When tetragonal Mo5Si3 (I4/mcm, no. 140) is calculated with SCAN, the net magnetization is 0.00 μB per atom.
When spinel Ni3S4 is calculated with revPBE+D3 (remark: D3 may have made this false), the net magnetization is 0.00 μB per atom.
We ran PBE+D3 on HfRh (Pm-3m) and found that its net magnetization is 0.00 μB per atom.
When B1 MnO is calculated with LDA (remark: in its own antiferromagnetic order), the net magnetization is 0.00 μB per atom.
When the barium vanadium oxide BaV6O11 (P63/mmc, no. 194) is calculated with PBEsol (remark: in its own antiferromagnetic order), the net magnetization is 0.00 μB per atom.
We ran r2SCAN+D4 on CsCl-type HfRu and found that its net magnetization is 0.00 μB per atom.
We ran rVV10 on rhombohedral Sm (remark: 4f moments left out) and found that its net magnetization is 0.00 μB per atom.
When the barium bismuth iron sulfide Ba2BiFeS5 (Pnma, no. 62) is calculated with PBE (remark: in its own antiferromagnetic order), the net magnetization is 0.00 μB per atom.